DFT results

Compound; Space group; System; Functional; Remark; Substitution energy [eV]
SrIr2P2; P32, #145; Pt_Ir (site 2 of 2), sublattice concentration 1/18; GGA-PBEsol; -; 0.30
Ga3Al3PAs5; P1, #1; Si_As (site 2 of 5), sublattice concentration 1/10; AM05; doubtful: it includes the strain energy of another functional's geometry; 1.85
D019 MoCo3; -; vanadium substituting for cobalt, sublattice concentration 1/18; GGA-PBEsol; -; 0.52
Co4GaSe8; I-4m2, #119; S_Se (4-fold site), sublattice concentration 1/16; PET-MAD-S 1.6 (machine-learned potential); -; -0.31
Ir3Sn7; Im-3m, #229; Pt_Ir, sublattice concentration 1/12; SevenNet-0 (machine-learned potential); -; -0.40
tetragonal monostrontium ruthenate; I4/mcm, #140; Si_O (6-fold site), sublattice concentration 1/24; r²SCAN; -; 6.32
BaCa2Au2; Cmc21; Sr substituting for Ba, 1 in 6; BLYP; doubtful: it includes the strain energy of another functional's geometry; 0.00
W3Mo2S7Se3; Cm, #8; N_S (site 5 of 7), sublattice concentration 1/14; optB88-vdW; doubtful: it includes the strain energy of another functional's geometry; 1.54